Calculated properties

HSE06 + SOC run on LaBiO4 (I41/a), electrons finished: S (300 K, doping 1e+18 cm⁻³) = -404 uV/K, S (300 K, doping 1e+19 cm⁻³) = -213 uV/K, S (300 K, doping 1e+20 cm⁻³) = -70 uV/K
r²SCAN run on orthorhombic MgPdPt2O6 (Cmmm, #65), temperature: 600 K finished: lattice thermal conductivity along the a axis within a single 100 nm grain = 7.0 W/m-K, lattice thermal conductivity κ_L of an individual 100 nm crystallite along the b axis = 5.7 W/m-K, c-axis lattice thermal conductivity of a single 100 nm grain = 11 W/m-K
r²SCAN run on monoclinic KCu3Te2 (C2/m, #12) (remark: without LO-TO splitting) finished: highest phonon wavenumber at q = 0 (without LO–TO splitting) = 214 cm⁻¹
r2SCAN + SOC run on triclinic Ca2TiSnSi2O10 (P-1, #2), CB electrons (remark: The electrons are so heavy that they may hop rather than move in bands, which the calculation assumes) finished: maximum PF/τ at room temperature = 12 ×10¹⁰ W/(m K² s), maximum PF/τ at 600 K = 12 ×10¹⁰ W/(m K² s), maximum PF/τ at 900 K = 11 ×10¹⁰ W/(m K² s)
r²SCAN run on orthorhombic Zr3O3N2 (Cmc21, #36) (remark: without LO-TO splitting) finished: highest phonon wavenumber at q = 0 (without LO–TO splitting) = 797 cm⁻¹
r2SCAN+U run on CoGeTeO6 (P-31c) finished: per-axis rms displacement of Co atoms from equilibrium at 298 K = 0.073 Å, per-axis rms displacement of Ge atoms from equilibrium at 298 K = 0.060 Å, per-axis rms displacement of Te atoms from equilibrium at 298 K = 0.055 Å, per-axis rms displacement of O atoms from equilibrium at 298 K = 0.071 Å
r²SCAN run on RuPS (P21/c) finished: √⟨u_a²⟩ of Ru at 298 K = 0.047 Å, root-mean-square displacement of ruthenium atoms along b at 298 K = 0.047 Å, square root of the c-axis mean-square displacement (MSD) of Ru at 298 K = 0.046 Å, √⟨u_a²⟩ of P at 298 K = 0.058 Å, root-mean-square displacement of phosphorus atoms along b at 298 K = 0.056 Å, square root of the c-axis mean-square displacement (MSD) of P at 298 K = 0.058 Å
r2SCAN + SOC run on monoclinic Na2P2S6 (P21/m, #11), CB electrons finished: S (900 K, doping 1e+18 cm⁻³) = -746 uV/K, S (900 K, doping 1e+19 cm⁻³) = -548 uV/K, S (900 K, doping 1e+20 cm⁻³) = -349 uV/K, S (900 K, doping 1e+21 cm⁻³) = -151 uV/K
r2SCAN + SOC run on PdP2 (C2/c) (remark: The undoped crystal's own electrons and holes change the coefficient by 10 μV/K or more up to 10¹⁸ per cm³ at 600 K and up to 10¹⁹ at 900 K, and the second set's often at heavier doping and lower temperature too. Those values, of which some even have their sign reversed, hang on the gap, and on giving electrons and holes the same relaxation time. r2SCAN usually makes a gap too narrow. HSE06 gives these bands a gap of 0.99 eV) finished: undoped electrical conductivity over relaxation time along the best-conducting direction at room temperature = 0.00023 ×10¹⁸ per Ω m s, undoped electrical conductivity over relaxation time along the best-conducting direction at 600 K = 0.13 ×10¹⁸ per Ω m s, undoped electrical conductivity over relaxation time along the best-conducting direction at 900 K = 1.3 ×10¹⁸ per Ω m s, undoped electrical conductivity normalised by relaxation time τ (second principal axis, 300 K) = 0.00010 ×10¹⁸ per Ω m s, undoped electrical conductivity normalised by relaxation time τ (second principal axis, 600 K) = 0.067 ×10¹⁸ per Ω m s, undoped electrical conductivity normalised by relaxation time τ (second principal axis, 900 K) = 0.79 ×10¹⁸ per Ω m s
r2SCAN + SOC run on orthorhombic IrSbS (Pca21, #29) (remark: The undoped crystal's own electrons and holes change the coefficient by 10 μV/K or more up to 10¹⁸ per cm³ at 900 K, and the second set's often at heavier doping and lower temperature too. Those values hang on the gap, and on giving electrons and holes the same relaxation time. r2SCAN usually makes a gap too narrow. HSE06 gives these bands a gap of 1.79 eV) finished: undoped electrical conductivity over relaxation time at 900 K = 0.0038 ×10¹⁸ per Ω m s
r2SCAN + SOC run on trigonal arsenic triselenide (P-3m1, #164), CB electrons (remark: The undoped crystal's own electrons and holes change the coefficient by 10 μV/K or more up to 10¹⁸ per cm³ at 600 K and up to 10¹⁹ at 900 K, and the second set's often at heavier doping and lower temperature too. Those values hang on the gap, and on giving electrons and holes the same relaxation time. r2SCAN usually makes a gap too narrow. HSE06 gives these bands a gap of 0.83 eV) finished: S (300 K, doping 1e+18 cm⁻³) = -401 uV/K, S (300 K, doping 1e+19 cm⁻³) = -231 uV/K, S (300 K, doping 1e+20 cm⁻³) = -95 uV/K, S (300 K, doping 1e+21 cm⁻³) = -45 uV/K
r²SCAN run on orthorhombic CaB2C6 (Fmm2, #42) finished: high-frequency relative permittivity = 10.1, ε_ion = 3.91, RI = 3.18, optical birefringence = 1.865, reflectivity below the band gap = 0.272, electronic dipole polarizability = 18.4 Å³ per formula unit